First-principles data

r²SCAN with semicore states predicts that an In atom (bonded to 5 O at 2.07 to 2.34 Å) in a-InGaZnO₄ cooled at a rate of 3 × 10¹² K/s (pristine, quenched model 4) (remark: such values missed their lab check, which had only other elements; a learned potential made the glass) has a quadrupole coupling C_Q of ¹¹⁵In of 271 MHz.